DFT results

FeCoNiB3 (space group Cm), neutral B vacancy (site 4 of 6), supercell of 36 atoms by PBEsol -> mean density of states in a window of roughly ±0.4 eV centred on E_F 0.492 states/eV per atom, spin polarization P close to the Fermi level -7.51 %, largest single-site spin moment (m_max) 0.694 Bohr magnetons
CaFe2Si2 (space group I4/mmm) by HSE06 -> mean density of states in a window of roughly ±0.4 eV centred on E_F 0.419 states/eV per atom, spin polarization P close to the Fermi level -6.55 %, largest single-site spin moment (m_max) 2.776 Bohr magnetons
L12 Ni3Ge (space group Pm-3m), Nb substituting for Ni, 1 in 24 by HSE06 -> mean density of states in a window of roughly ±0.4 eV centred on E_F 0.402 states/eV per atom
ZrPdAs (space group P31m), Hf-on-Zr substitution, 1 out of 9 by r2SCAN+SOC -> mean density of states in a window of roughly ±0.4 eV centred on E_F 0.569 states/eV per atom
Ti7PtAg4 (space group C2/m) by PBEsol -> mean density of states in a window of roughly ±0.4 eV centred on E_F 1.220 states/eV per atom, spin polarization P close to the Fermi level 3.94 %, largest single-site spin moment (m_max) 0.618 Bohr magnetons
Rb2NbCl4Br2 (space group I4/mmm) by r2SCAN -> mean density of states in a window of roughly ±0.4 eV centred on E_F 0.791 states/eV per atom, modulus of rigidity (Hill average) 7.61 GPa, polycrystalline Young's modulus (Hill) 19.48 GPa, C11 27.23 GPa, C12 6.63 GPa, C13 10.83 GPa
Pt3Ag3Te8 (space group R-3m) by optB88-vdW -> mean density of states in a window of roughly ±0.4 eV centred on E_F 0.540 states/eV per atom
RuIrO4 (space group I41md) by r2SCAN+rVV10 -> mean density of states in a window of roughly ±0.4 eV centred on E_F 0.451 states/eV per atom, excess enthalpy over a mechanical mixture of P42/mnm RuO2 and P42/mnm IrO2 -12.75 meV atom⁻¹
YIrZn (space group P31m) by HSE12 -> mean density of states in a window of roughly ±0.4 eV centred on E_F 0.355 states/eV per atom
Y2Rh3Cu (space group R-3m), Ag-on-Cu substitution, 1 out of 4 by optB88-vdW -> mean density of states in a window of roughly ±0.4 eV centred on E_F 0.750 states/eV per atom
FeCoHfSi2 (space group I-4m2) by N12 -> mean density of states in a window of roughly ±0.4 eV centred on E_F 0.543 states/eV per atom
Heusler MnCo2Ge, As-on-Co substitution, 1 out of 16 by r2SCAN+rVV10 -> mean density of states in a window of roughly ±0.4 eV centred on E_F 0.359 states/eV per atom, spin polarization P close to the Fermi level 39.04 %, net μ_spin per cell 42.11 Bohr magnetons, largest single-site spin moment (m_max) 3.345 Bohr magnetons